First-principles data

- the aqueous cleavage of the Si-Si bond of Si(SiH3)F2-SiH3 (a cluster model of silicon) by HF, 6 further explicit waters, etchant at 1 mol/L, associative path: ωB97M-V/SMD//B3LYP-D4 (remark: this method missed its lab check) ΔGRC relative to isolated reactants (T = 25 °C) 24.1 kJ/mol, ΔG of TS1 for Si-F bond formation at 25 °C with respect to the separate reactants 25.6 kJ/mol, G_rel of the 1st intermediate (adduct, T = 25 °C, referenced to separated reactants) 4.6 kJ/mol, ΔG(TS2, Si–Si cleavage) vs. separated reactants at 25 °C 73.7 kJ/mol, Gibbs free energy of the second intermediate (bond cleaved, new group on the central atom) relative to the separated reactants at 25 °C 67.2 kJ/mol, ΔGPC relative to isolated reactants (T = 25 °C) -114.8 kJ/mol
- the aqueous cleavage of the Si-Br bond of SiH2(SiH3)-Br (a cluster model of silicon after a halogen's etch) by OH⁻, 3 further explicit waters, etchant at 1 mol/L, direct path with no adduct: B3LYP-D4/C-PCM (remark: this method missed its lab check; rough, as its top isn't a saddle) free energy rise between the two structures that determine the ωB97M-V barrier (25 °C) 35.1 kJ/mol
- bare wurtzite ZnO(10-10), ordered monolayer of the phosphonic acid C4H11O3P (R-PO(OH)2 → RPO3H* + H*, R = butyl, H* on a surface anion), packing density 3.98 molecules/nm², 2 per supercell: r2SCAN+rVV10 on rev-vdW-DF2 geometries (remark: not checked against measurements; a proton has passed between the heads, so the equation gives their average form) reaction energy per molecule relative to the uncoated surface and gas-phase molecules (negative = favorable) -3.41 eV
- the reaction MoCl4* → MoCl3* + Cl* on Si-terminated tetragonal MoSi2(112): optB88-vdW//rev-vdW-DF2 (remark: the same calculation in rev-vdW-DF2 missed its lab check; the barrier may be too low, as DFT didn't follow the whole path; it probably has a faster way to split) activation energy (Ea) relative to the adsorbed reactant state 0.04 eV, ETS − E(gas-phase reactant) -2.65 eV
- amorphous InGaZnO4 of low density (5.24 g/cm³), O atom (of a hydroxyl; neighbours Ga at 1.85 Å (which has 4 O), Zn at 2.04 Å (3 O); H at 0.984 Å; 0.98 Å from the defect) at interstitial H (charge -1; as a hydroxyl; nearest metals Ga at 2.3 Å, Zn at 2.6 Å, Ga at 2.7 Å, Ga at 3.0 Å and In at 3.6 Å): r²SCAN (remark: such values missed their lab check; a learned potential made the glass; metals trap two of the electrons, and in HSE06 such forms are almost never as stable as charge +1) C_Q(¹⁷O) 7.23 MHz, quadrupolar asymmetry parameter ηQ 0.47
- Ta2C (P-3m1), W on Ta's site: r²SCAN Bader charge on W 0.36 e, atomic magnetic moment of tungsten 0.0 μ_B, relaxation volume -2.1 Å³, minimum W-C distance 2.15 Å
- the gas-phase dissociative electron attachment e⁻ + SnCl3(OPh) → SnCl3⁻ + OPh: r2SCAN-D4//ωB97X-D3(BJ) (remark: not checked against measurements) 0 K thermochemical threshold energy -1.88 eV
- CF₃COOH adsorbate on the (0001) surface of α-quartz SiO₂ with a geminal silanol coverage of 9.7 per nm², 0.70 intact molecules per nm²: rev-vdW-DF2//r2SCAN+rVV10 (remark: the same calculation in r2SCAN+rVV10 missed its lab check) E_ads (negative for stable adsorption) -0.53 eV